{"formula": "B2 AlNi(110) surface", "case": "film thickness 6.1 Å", "xc": "LDA", "remark": "doubtful: it includes the strain energy of another functional's geometry", "γ_surf [J/m2]": 2.1}
{"formula": "hexagonal BiMn(112̄0) surface", "sg": "No. 194", "case": "film thickness 6.2 Å", "xc": "LDA", "γ_surf [J/m2]": 1.1}
{"formula": "GeSnO4", "sg": "Cmmm", "case": "(010) surface, 10.0 Å film", "xc": "LDA", "γ_surf [J/m2]": 1.4}
{"formula": "trigonal ordered W₀.₅Mo₀.₅N(112̄0) surface", "sg": "No. 156", "case": "film thickness 8.7 Å", "xc": "PBE", "remark": "doubtful: it includes the strain energy of another functional's geometry", "γ_surf [J/m2]": 1.2}
{"formula": "WMo2", "sg": "Fmmm", "case": "(001) surface, 20.2 Å film", "xc": "PET-MAD-S 1.6 (machine-learned potential)", "γ_surf [J/m2]": 3.0}
{"formula": "CrB-type BNi(001) surface", "case": "film thickness 10.4 Å", "xc": "LDA", "remark": "doubtful: it includes the strain energy of another functional's geometry", "γ_surf [J/m2]": 3.0}
{"formula": "tetragonal AlCo₂Ni(100) surface", "sg": "No. 139", "case": "film thickness 5.3 Å", "xc": "PBEsol", "γ_surf [J/m2]": 2.6}
{"formula": "orthorhombic PtSi(001) surface", "sg": "No. 62", "case": "film thickness 6.0 Å", "xc": "PBEsol", "remark": "doubtful: it includes the strain energy of another functional's geometry", "γ_surf [J/m2]": 1.7}
{"formula": "γ-TiAl", "sg": "P4/mmm", "case": "(110) surface, 16.0 Å film", "xc": "PET-MAD-S 1.6 (machine-learned potential)", "γ_surf [J/m2]": 1.9}
{"formula": "WTiO4", "sg": "Imm2", "case": "(100) surface, 8.0 Å film", "xc": "revPBE", "remark": "doubtful: it includes the strain energy of another functional's geometry", "γ_surf [J/m2]": 0.4}
{"formula": "rock salt SbY(001) surface", "sg": "No. 225", "case": "film thickness 15.3 Å", "xc": "SevenNet-0 (machine-learned potential)", "γ_surf [J/m2]": 0.5}
{"formula": "4H-ZnS", "sg": "P63mc", "case": "(11-20) surface, 3.8 Å film", "xc": "r2SCAN", "remark": "doubtful: it includes the strain energy of another functional's geometry", "γ_surf [J/m2]": 0.4}